Calculated properties

amorphous Ga-Zn oxide (Ga:Zn = 1:5), O atom (neighbours Ga at 1.86 Å (which has 4 O), Zn at 2.00 Å (4 O), Zn at 2.01 Å (2 O), Zn at 2.31 Å (4 O); 2.87 Å from the defect) at an O vacancy with one H 2.3 Å away (charge -1; as H on metal; the missing O was bonded to 1 Ga and 3 Zn; the metals nearest to the vacant site are Zn at 1.3 Å, Ga at 1.5 Å, Zn at 2.0 Å, Zn at 2.4 Å and Zn at 3.5 Å) by r2SCAN (remark: such values missed their lab check; a learned potential made the glass; metals trap two of the electrons, and in HSE06 such forms are almost never as stable as charge +1) → ¹⁷O quadrupolar coupling constant C_Q -3.37 MHz, η$_Q$ 0.83